Q: What does LDA give for a sheet of CdGeSe2 [R3m] (2 layers) (remark: doubtful)?
A: The work function is 6.1 eV.

Task: estimate the LDA result for the (100) surface of rutile CrO2 [P42/mnm] (6.6 Å film).
Answer: work function 6.3 eV

Q: What does PBEsol give for the (110) CN$_2$Ti$_2$Zr surface [I4/mmm] (6.6 Å slab)?
A: The work function is 3.1 eV.

Q: What does PBEsol give for the (110) ordered Hf$_{0.5}$Ti$_{0.5}$N surface [P4/mmm] (6.6 Å slab)?
A: The work function is 2.5 eV.